Simulation summary

| Compound | Space group | Method | Bulk modulus B [GPa] |
|---|---|---|---|
| Zn6S5Te | C2 | PET-OMat-S+D3(BJ) (machine-learned potential) | 70 |